{"formula": "tetragonal K2N12Zn", "sg": "I-42m", "xc": "r2SCAN", "net magnetic moment μ [μB per atom]": 0.00}